formula & system & theory & remark & zero-point-corrected log10 of the reverse reaction rate in s⁻¹ at 125 °C & zero-point-corrected log10 of the reverse reaction rate in s⁻¹ at 400 °C \\
\hline
2Si+1Ga-backed N dangling-bond trap near Si3N4 on polar-face GaN & 1.1 Å into the amorphous Si3N4 from interface 1, the Ga face, (0001), of GaN against Si3N4, total charge 0, reaction: N• + H2 → N-H + H & RPBE + transition-state theory with a kT/h prefactor & one path at one site in one model; the released atom ends up bonded, not free; the products have a lower arrangement; not checked against measurements & -0.2 & 5.4 \\
oxygen vacancy (V_O) close to the interface between amorphous SiO2 and amorphous InGaZnO4 (model 2) & 1.3 Å into the amorphous InGaZnO4 from interface 2, total charge +1, reaction: H in the O vacancy → the vacancy + H on a nearby anion & HSE06 + transition-state theory with a kT/h prefactor & one path at one site in one model; the products have a lower arrangement; not checked against measurements & 7.0 & 9.6 \\
Si dangling bond back-bonded to three O atoms near the interface of SiO2 on Si0.75Ge0.25(110) strained to Si & 4.3 Å into the amorphous SiO2 from interface 2, total charge 0, reaction: Si• + H2O → Si-OH + H & r2SCAN+rVV10 + transition-state theory with a kT/h prefactor & one path at one site in one model; an end point may not be fully relaxed; not checked against measurements & 0.1 & 5.6 \\
near-interface Si dangling-bond defect backed by one Si and two O in SiO2 on Si(001) (model 2) & 0.9 Å into the amorphous SiO2 from interface 1, total charge 0, reaction: Si-H + HF → Si-F + H2 & r2SCAN+rVV10 + transition-state theory with a kT/h prefactor & one path at one site in one model; not checked against measurements & -20.8 & -6.8 \\
an O vacancy near the interface of amorphous Al2O3 on amorphous InGa3Zn2O8 & 0.4 Å into the amorphous Al2O3 from interface 2, total charge +1, reaction: H in the O vacancy → the vacancy + H on a nearby anion & HSE06 + transition-state theory with a kT/h prefactor & one path at one site in one model; the products have a lower arrangement; not checked against measurements & 10.2 & 11.5 \\
a regular O atom near the interface of amorphous HfO2 on amorphous In3GaZn2O8 & 3.9 Å into the amorphous In3GaZn2O8 from interface 2, total charge +1, reaction: O-H → H on another O, sought towards the channel's middle & HSE06 + transition-state theory with a kT/h prefactor & one path at one site in one model; the products have a lower arrangement; not checked against measurements & 1.0 & 6.1 \\
threefold-coordinated Si atom bonded to two Si and one O, close to the HfO2/Si(001) interface & 0.4 Å into the Si from interface 1, the upper (001) face of Si against HfO2, total charge 0, reaction: Si• + HF → Si-F + H & LC-ωPBE + transition-state theory with a kT/h prefactor & one path at one site in one model; the released atom ends up bonded, not free; an end point may not be fully relaxed; more than one step, with one saddle converged; not checked against measurements & -3.6 & 3.4 \\
near-interface N vacancy in Al2O3/Al0.25Ga0.75N(0001) & 4.0 Å into the Al0.25Ga0.75N from interface 1, the Ga face, (0001), of Al0.25Ga0.75N against Al2O3, total charge +2, reaction: H in the N vacancy → the vacancy + H on a nearby anion & HISS + transition-state theory with a kT/h prefactor & one path at one site in one model; the products have a lower arrangement; not checked against measurements & 3.3 & 7.5 \\